GGA-PBEsol gives the band of the bend of OH bonded to Si (the higher in wavenumber of 2 such; one mode per cell) at the reacting site before the step O-Ru(C5H5)* + H2O + H2O → O-Ru(OH)* + CpH + H2O (earlier: RuCp2 binds at O-H and loses Cp as CpH) on hydroxylated (101) face of α-cristobalite SiO2 with 4.9 OH nm⁻² present as single silanols (slab model with a cell area of 1.6 nm²) (remark: such values missed their lab check in r2SCAN+rVV10) a wave number (harmonic) of 1052 cm-1.
PBEsol on HSE06 geometries gives iridium in an interstitial position (Ir_i) in m-hafnium dioxide (charge 0, spin 1/2, about C1 symmetry, nucleus: Hf with 7 O at 2.11 to 2.25 Å and 1 Ir at 2.51 Å, 2.51 Å from the atom with the most spin) (remark: hardly checked against measurements for such a metal; this charge is never the stable one; the isotropic part lacks core polarization) a Hf-177 isotropic HFCC of -7.80 MHz and a dipolar ¹⁷⁷Hf hyperfine coupling constant T (A∥ = a_iso + 2T) of -0.44 MHz.